Relaxed structures from a DFT study of GaAlAs2 (P-4m2) with Cd on 12.5% of the Ga sites (1.4×10²¹ cm⁻³); ordered alloy, periodic array of neutral dopants, at the undoped r2SCAN lattice

They can include metastable forms, forms that only their symmetry keeps from distorting, and reference structures, such as a clean host or a free molecule. Many lattices were held, and may come from another functional.

A doped cell (Al8CdGa7As16), relaxed in r2SCAN on the undoped crystal's lattice:
{"group": "I-42m", "cell": {"a": 11.354, "c": 11.338}, "sites": [["Al", "16j", 0.0015, 0.2514, 0.2513], ["As", "8i", 0.1235, 0.1235, 0.6262], ["As", "8i", 0.1316, 0.1316, 0.1318], ["As", "16j", 0.1237, 0.3743, 0.876], ["Cd", "2a", 0, 0, 0], ["Ga", "2b", 0, 0, 0.5], ["Ga", "4c", 0, 0.5, 0], ["Ga", "8i", 0.2485, 0.2485, 0.5016]]}
